Calculated properties

[r²SCAN] Al4CN3Zr8 (space group P-3m1), substitutional Pb on the Al site (Pb_Al) (site 2 of 2), site fraction 1/12: substitution energy = 0.3 eV
[TM] Cu2La2O5 (space group Pbam), substitutional Cd on the Cu site (Cd_Cu), site fraction 1/8 (remark: doubtful: it includes the strain energy of another functional's geometry): substitution energy = 0.2 eV
[SG4] Sr2Ca3LaTe6 (space group C2/m), Ba substituting for Sr, 1 in 6 (remark: doubtful: it includes the strain energy of another functional's geometry): substitution energy = 0.0 eV
[HSE] Ga6HfMo (space group P4/mmm), substitutional Ta on the Hf site (Ta_Hf), site fraction 1/4: substitution energy = 0.8 eV
[SevenNet-l3i5 (machine-learned potential)] 1T-S2Ti (space group P-3m1), substitutional F on the S site (F_S), site fraction 1/18 (remark: doubtful: it includes the strain energy of another functional's geometry): substitution energy = -2.8 eV
[GGA-PBEsol] Fe3Mg2P (space group R-3m), substitutional Zn on the Fe site (Zn_Fe), site fraction 1/12 (remark: not the ground state): substitution energy = 0.1 eV
[MACE-MPA-0 (machine-learned potential)] ω-B2W, substitutional Li on the W site (Li_W), site fraction 1/16: substitution energy = 0.7 eV
[r²SCAN] S3Sc2 (space group Fddd), substitutional Nb on the Sc site (Nb_Sc) (site 1 of 2), site fraction 1/16: substitution energy = 3.0 eV
[rMS-RPBEl] AlHf3N2 (space group P6_3/mmc), substitutional Ge on the Al site (Ge_Al), site fraction 1/8 (remark: doubtful: it includes the strain energy of another functional's geometry): substitution energy = -0.4 eV
[r²SCAN] ordered Mg1.5Zn0.5SiO4 (space group P-3m1), substitutional Ge on the Si site (Ge_Si), site fraction 1/6: substitution energy = 3.6 eV
[DFT-LDA] β-Ga2O3 (space group C2/m), Zr substituting for Ga (4-fold site), 1 in 12 (remark: doubtful: it includes the strain energy of another functional's geometry): substitution energy = -2.3 eV
[MS0] CoO2Pt delafossite, substitutional Be on the Pt site (Be_Pt), site fraction 1/7 (remark: doubtful: it includes the strain energy of another functional's geometry): substitution energy = -1.0 eV
[r²SCAN] Si13Sn (space group Imm2), substitutional B on the Si site (B_Si) (site 1 of 7), site fraction 1/26: substitution energy = 0.9 eV
[GGA-PBEsol] O8V2Zn3 (space group Cmce), substitutional Zr on the vanadium site (Zr_V), site fraction 1/4: substitution energy = 0.2 eV
[DFT-LDA] trigonal LiNbO3, substitutional Br on the O site (Br_O), site fraction 1/24 (remark: doubtful: it includes the strain energy of another functional's geometry): substitution energy = 4.8 eV
[r2SCAN+D3(BJ)-ATM] S5Se5Sn3Zr2 (space group P3m1), substitutional Br on the S site (Br_S) (site 3 of 5), site fraction 1/15: substitution energy = 0.1 eV
[PET-MAD-S 1.6 (machine-learned potential)] rock-salt GaTe (space group Fm-3m), Zn substituting for Ga, 1 in 27: substitution energy = -0.2 eV
[r²SCAN] omega-phase Ti, substitutional Pt dopant (Pt_Ti) (14-fold site), site fraction 1/36: substitution energy = -1.5 eV
[GGA-PBEsol] BaGe3Sr (space group C2/c), substitutional Al on the Ge site (Al_Ge) (site 2 of 3), site fraction 1/18: substitution energy = 0.0 eV
[rev-vdW-DF2] Mo2Si4TaTi (space group Pmm2), substitutional vanadium on the Mo site (next to 2 Mo, 6 Si and 4 Ta), site fraction 1/8: substitution energy = -0.2 eV
[GGA-PBEsol] TiTaRu2 (space group Cmmm), V substituting for Ti (site 2 of 2), 1 in 6: substitution energy = 1.3 eV
[HSE] Bi2OS2 (space group Cmc21), Sb substituting for Bi (3-fold site), 1 in 12 (remark: doubtful: it includes the strain energy of another functional's geometry): substitution energy = 0.2 eV
[HSE] CN4Nb2Zr3 (space group Cm), substitutional Hf on the Nb site (Hf_Nb) (next to 3 C and 3 N), site fraction 1/6 (remark: doubtful: it includes the strain energy of another functional's geometry): substitution energy = -1.1 eV
[GGA-PBEsol] Cu4ScSn (space group F-43m), substitutional Zn on the Cu site (Zn_Cu), site fraction 1/16: substitution energy = 0.3 eV
[r²SCAN] AuLa2 (space group Pnma), substitutional Ni on the Au site (Ni_Au), site fraction 1/8: substitution energy = 1.3 eV
[BLYP] BiTaO4 (space group P-1), Nb substituting for Ta (site 1 of 2), 1 in 4 (remark: doubtful: it includes the strain energy of another functional's geometry): substitution energy = 0.9 eV
[PET-MAD-S 1.6 (machine-learned potential)] LaPd2GeSb (space group Cmme), Pb substituting for Ge, 1 in 6: substitution energy = 0.8 eV
[HSE] MgRb2Se4Zn2 (space group C2/m), substitutional Cu on the Mg site (Cu_Mg), site fraction 1/4: substitution energy = 2.7 eV
[SevenNet-l3i5 (machine-learned potential)] MnPd9Au2 (space group P4/mmm), Cu substituting for Au, 1 in 4: substitution energy = 0.0 eV
[PET-OMAD-S (machine-learned potential)] Hf2Zr2NbN5 (space group I4mm), C substituting for N (next to 4 Hf and 2 Zr), 1 in 25: substitution energy = 1.6 eV
[r2SCAN+SOC] Rb2LaOsO6 (space group Fm-3m), Ba substituting for La, 1 in 4: substitution energy = 2.9 eV
[r2SCAN+rVV10] Pb4SSnTe4 (space group Cm), substitutional As on the Te site (As_Te) (site 4 of 4), site fraction 1/12: substitution energy = 1.0 eV